With PBEsol on HSE06 geometries, we obtain for a Si dangling bond (backed by three O) with P in place of the Si (charge 0; 4.3 Å into the amorphous SiO2 from the interface; nearest its centre are P at 0.0 Å, O at 1.6 Å and O at 1.6 Å) in a stack of SiO2 on Si0.75Ge0.25(110) strained to Si (remark: atoms' shifts narrowly missed their lab check; one small model of the interface) an initial-state O 1s binding-energy shift caused by the defect (one atom 3.8 Å from the defect's centre, the lower in value of 2 sorts there) of 0.02 eV, an initial-state O 1s binding-energy shift caused by the defect (one atom 3.8 Å from the defect's centre, the higher in value of 2 sorts there) of 0.14 eV, an initial-state O 1s binding-energy shift caused by the defect (one atom 4.0 Å from the defect's centre) of 0.00 eV and an initial-state O 1s binding-energy shift caused by the defect (mean over 3 atoms 4.1 Å from the defect's centre) of -0.02 eV.
With PBEsol on HSE06 geometries, we obtain for In on Al's site (charge 0; 2.1 Å into the amorphous Al2O3 from the interface; nearest its centre are In at 0.0 Å, O at 2.0 Å and O at 2.0 Å) in a stack of Al$_2$O$_3$ on InGaZn$_4$O$_7$ (both amorphous) (remark: atoms' shifts narrowly missed their lab check; one small model of the interface) an initial-state O 1s binding-energy shift caused by the defect (one atom 3.4 Å from the defect's centre) of 0.08 eV, an initial-state Al 2p binding-energy shift caused by the defect (one atom 3.4 Å from the defect's centre) of -0.20 eV, an initial-state O 1s binding-energy shift caused by the defect (one atom 3.6 Å from the defect's centre) of 0.09 eV and an initial-state Al 2p binding-energy shift caused by the defect (one atom 3.6 Å from the defect's centre) of 0.05 eV.
With PBEsol on HSE06 geometries, we obtain for an N vacancy with added 2 H (charge 0; spin moment 1 μB; 0.3 Å into the amorphous SiO2 from the interface; nearest its centre are O at 1.5 Å, H at 1.7 Å and H at 2.2 Å) in a stack of SiO$_2$ on (1$\bar{1}$00) GaN (remark: atoms' shifts narrowly missed their lab check; one small model of the interface; atoms move off their sites; a lower structure may be missing) an initial-state O 1s binding-energy shift caused by the defect (one atom 3.5 Å from the defect's centre) of 0.05 eV, an initial-state O 1s binding-energy shift caused by the defect (one atom 3.8 Å from the defect's centre) of 0.42 eV, an initial-state N 1s binding-energy shift caused by the defect (one atom 3.9 Å from the defect's centre) of -0.13 eV, an initial-state Ga 2p binding-energy shift caused by the defect (one atom 3.9 Å from the defect's centre) of -0.10 eV, an initial-state O 1s binding-energy shift caused by the defect (one atom 4.8 Å from the defect's centre) of 0.17 eV and an initial-state N 1s binding-energy shift caused by the defect (one atom 4.8 Å from the defect's centre) of -0.12 eV.
Calculations on interstitial H (charge +1; 0.6 Å into the amorphous SiO2 from the interface; nearest its centre are H at 0.0 Å, O at 1.0 Å and O at 1.4 Å) in a stack of interface model of monoclinic HfO$_2$(001) on a-SiO$_2$ with PBEsol on HSE06 geometries (remark: atoms' shifts narrowly missed their lab check; one small model of the interface) yield an initial-state O 1s binding-energy shift caused by the defect (one atom 1.0 Å from the defect's centre) of 2.06 eV, an initial-state O 1s binding-energy shift caused by the defect (one atom 1.4 Å from the defect's centre) of 0.84 eV, an initial-state Si 2p binding-energy shift caused by the defect (one atom 2.1 Å from the defect's centre) of 1.05 eV, an initial-state Si 2p binding-energy shift caused by the defect (one atom 2.3 Å from the defect's centre) of 0.48 eV, an initial-state Hf 4f binding-energy shift caused by the defect (one atom 2.4 Å from the defect's centre) of 0.76 eV and an initial-state O 1s binding-energy shift caused by the defect (one atom 2.4 Å from the defect's centre) of 0.75 eV.